Computed values

At the r²SCAN level, cuprite (cuprous oxide) (+2.25% strain along [111], no Poisson relaxation) shows a strain energy per atom of 2.690 meV atom⁻¹ and a uniaxial tensile stress (negative in compression) of 2.979 GPa.

At the optB88-vdW+U level, lithium zinc phosphate (LiZnPO4) [I-4] (under uniaxial strain of +1% in the [100] direction) shows a strain energy per atom of 0.142 meV atom⁻¹ and a uniaxial tensile stress (negative in compression) of 0.587 GPa.

At the r²SCAN level, BaSiO3 [R-3m] (-4.5% uniaxial strain along [1-100], other dimensions held) shows a strain energy per atom of 23.21 meV atom⁻¹ and a uniaxial tensile stress (negative in compression) of -14.76 GPa.

According to LDA, KClF6 [R-3] (+2.25% strain along [11-20], no Poisson relaxation) has a strain energy per atom of 0.966 meV atom⁻¹ and a uniaxial tensile stress (negative in compression) of 0.980 GPa.

At the r²SCAN level, silver plumbite (Ag2PbO2) [C2/c] (biaxially strained by +1.2% in the (010) plane) shows a strain energy per atom of 1.393 meV atom⁻¹ and a mean in-plane stress σ∥ (positive = tensile) of 1.048 GPa.

At the rigid-ion Morse (force field) level, ZrO2 [P42/nmc] (+1.5% shear strain between [100] and [001]) (remark: doubtful) shows a strain energy per atom of 0.859 meV atom⁻¹ and a shear component of the stress tensor of 1.663 GPa.

At the rigid-ion Morse (force field) level, tetragonal germanium dioxide (biaxially strained by -1% in the (110) plane) shows a strain energy per atom of 3.870 meV atom⁻¹ and a mean in-plane stress σ∥ (positive = tensile) of -6.700 GPa.

According to PBEsol, ordered GeS0.5Te0.5 [Cm] (biaxially strained by +1% in the (001) plane) has a strain energy per atom of 1.020 meV atom⁻¹ and a mean in-plane stress σ∥ (positive = tensile) of 0.713 GPa.

At the rigid-ion Morse (force field) level, rock salt strontium oxide (-2.4% strain along [111], no Poisson relaxation) shows a strain energy per atom of 3.535 meV atom⁻¹ and a uniaxial tensile stress (negative in compression) of -2.791 GPa.

At the PET-OMat-S (machine-learned potential) level, L10 AuCu (-2.4% strain along [001], no Poisson relaxation) shows a strain energy per atom of 4.128 meV atom⁻¹ and a uniaxial tensile stress (negative in compression) of -3.796 GPa.

According to optB88-vdW, hafnium triselenide (HfSe3) [P21/m] ([100], [010] shear strain component = +2.25%) has a strain energy per atom of 1.039 meV atom⁻¹ and a shear component of the stress tensor of 0.606 GPa.

At the r²SCAN level, ordered TiPtGe0.5Si0.5 [R3m] (under uniaxial strain of -1.5% in the [0001] direction) shows a strain energy per atom of 2.990 meV atom⁻¹ and a uniaxial tensile stress (negative in compression) of -3.681 GPa.

At the vdW-DF3-opt1 level, delafossite YCuO2 [R-3m] (biaxially strained by +2% in the (11-20) plane) shows a strain energy per atom of 8.970 meV atom⁻¹ and a mean in-plane stress σ∥ (positive = tensile) of 5.069 GPa.

At the PBEsol level, GaBiO4 [Cmmm] (+2.25% shear strain between [100] and [001]) shows a strain energy per atom of 1.080 meV atom⁻¹ and a shear component of the stress tensor of 1.289 GPa.

At the PBEsol level, Al3PAs2 [P3m1] (+1.6% biaxial strain in the (0001) plane) shows a strain energy per atom of 5.687 meV atom⁻¹ and a mean in-plane stress σ∥ (positive = tensile) of 2.551 GPa.

According to HSE06, Cd2Sn2AsSb3 [C2] (+3% uniaxial strain along [100], other dimensions held) has a strain energy per atom of 6.262 meV atom⁻¹ and a uniaxial tensile stress (negative in compression) of 2.037 GPa.

According to PBEsol, InGa3AlSb5 [R3m] (+2% biaxial strain in the (0001) plane, other dimensions held) has a strain energy per atom of 8.563 meV atom⁻¹ and a mean in-plane stress σ∥ (positive = tensile) of 2.184 GPa.

At the PET-OMat-S (machine-learned potential) level, Zn5NiO6 [C2/m] ([100], [010] shear strain component = +4.5%) shows a strain energy per atom of 4.265 meV atom⁻¹ and a shear component of the stress tensor of 3.082 GPa.

At the PET-OMat-S (machine-learned potential) level, Mo2Cr3Fe [R-3m] (+1.5% uniaxial strain along [11-20]) shows a strain energy per atom of 1.876 meV atom⁻¹ and a uniaxial tensile stress (negative in compression) of 3.029 GPa.

According to r²SCAN+D3(BJ)-ATM, Sn3Si5GeC3 [Cm] (biaxially strained by -3% in the (001) plane) has a strain energy per atom of 27.80 meV atom⁻¹ and a mean in-plane stress σ∥ (positive = tensile) of -8.514 GPa.

At the PET-MAD-S 1.6 (machine-learned potential) level, Mg3Te2S [Cc] (+0.75% biaxial strain in the (001) plane) shows a strain energy per atom of 0.797 meV atom⁻¹ and a mean in-plane stress σ∥ (positive = tensile) of 0.582 GPa.

At the r²SCAN level, ordered Sr0.75Ca0.25Br2 [I4/mmm] (under uniaxial strain of -1.5% in the [001] direction) shows a strain energy per atom of 1.490 meV atom⁻¹ and a uniaxial tensile stress (negative in compression) of -0.976 GPa.

According to PET-OMat-S (machine-learned potential), Y2FeZnC [P4/mmm] (under uniaxial strain of +2.4% in the [110] direction) has a strain energy per atom of 3.098 meV atom⁻¹ and a uniaxial tensile stress (negative in compression) of 2.273 GPa.

At the PET-OMat-S (machine-learned potential) level, LiMoOsAl [F-43m] (biaxially strained by +2.4% in the (001) plane) shows a strain energy per atom of 12.34 meV atom⁻¹ and a mean in-plane stress σ∥ (positive = tensile) of 5.886 GPa.

At the r²SCAN level, NiCuSn4 [P4/mmm] ([110], [001] shear strain component = +3.6%) (remark: doubtful) shows a strain energy per atom of 2.142 meV atom⁻¹.

At the r²SCAN level, Ba3HfZrTiO9 [P3m1] (+2% biaxial (0001) strain at constant perpendicular cell length) shows a strain energy per atom of 13.76 meV atom⁻¹ and a mean in-plane stress σ∥ (positive = tensile) of 7.515 GPa.

At the Stillinger-Weber (force field) level, ordered Cd0.2Hg0.4Zn0.4Se [I-4m2] (biaxially strained by -1% in the (001) plane) shows a strain energy per atom of 1.438 meV atom⁻¹ and a mean in-plane stress σ∥ (positive = tensile) of -0.895 GPa.

According to PET-OMAD-S (machine-learned potential), ordered InP0.25Sb0.75 [R3m] (biaxially strained by -1.5% in the (0001) plane) has a strain energy per atom of 3.929 meV atom⁻¹ and a mean in-plane stress σ∥ (positive = tensile) of -1.338 GPa.

At the MACE-MPA-0 (machine-learned potential) level, NiAs-type titanium monosulfide (biaxially strained by -2.4% in the (10-10) plane) shows a strain energy per atom of 18.54 meV atom⁻¹ and a mean in-plane stress σ∥ (positive = tensile) of -8.326 GPa.

According to PET-MAD-S 1.6 (machine-learned potential), B20 iron monosilicide (biaxially strained by +2% in the (001) plane) has a strain energy per atom of 10.21 meV atom⁻¹ and a mean in-plane stress σ∥ (positive = tensile) of 7.366 GPa.

According to PET-OMAD-S+D3(BJ) (machine-learned potential), Hf2GeN4 [I-42d] (+2.4% uniaxial strain along [001], other dimensions held) has a strain energy per atom of 6.378 meV atom⁻¹ and a uniaxial tensile stress (negative in compression) of 6.675 GPa.

At the PBEsol level, BaMg2O3 [Immm] (biaxially strained by +0.8% in the (100) plane) shows a strain energy per atom of 0.841 meV atom⁻¹ and a mean in-plane stress σ∥ (positive = tensile) of 1.467 GPa.